Computed values

| crystal | symmetry | functional | result |
|---|---|---|---|
| tetragonal CaSnO$_{2}$S | P4mm | r²SCAN | electron effective mass m$_{n}$* (density of states) 0.21 m_0; effective density of states at the conduction band edge at 300 K 2.3e+18 cm⁻³; CB1–CB2 separation 3.83 eV; hole effective mass m$_{h}$* 1.3 m_0; hole density-of-states effective mass 4.9 m_0; N$_{v}$ at 300 K 2.7e+20 cm⁻³ |
| orthorhombic EuIrIn$_{4}$ | Pmma | r²SCAN | net spin moment 0.0 Bohr magnetons per atom |
| tetragonal ErZnAsO | P4/nmm | r²SCAN | elastic stiffness C11 207 GPa; elastic stiffness C12 38.9 GPa; elastic stiffness C13 44.3 GPa; elastic stiffness C33 130 GPa; elastic stiffness C44 21.8 GPa; elastic stiffness C66 45.9 GPa |
| NbPt5Al4 | Pmmm | r²SCAN | unscreened plasma frequency 5.89 eV; root-mean-square Fermi velocity 7.06 ×10⁵ m/s; ρλ 11.2 ×10⁻¹⁶ Ω m²; min. plasma freq. 4.95 eV; ω$_{p}$,max 7.30 eV; ρλ along the most favorable axis 7.64 ×10⁻¹⁶ Ω m² |